Computed values

stibnite Sb2S3 (Pnma, no. 62), Cr_Sb defect, 4c Wyckoff site, 5 S neighbors, mean distance 2.70 Å by DD-RSH-CAM -> minimum Cr–S interatomic distance in charge state 0 2.29 Å, chromium displacement from the lattice site in the 0 charge state 0.39 Å, minimum Cr–S interatomic distance in charge state -1 2.53 Å, chromium displacement from the lattice site in the -1 charge state 0.26 Å, minimum Cr–S interatomic distance in charge state -2 2.37 Å, chromium displacement from the lattice site in the -2 charge state 0.35 Å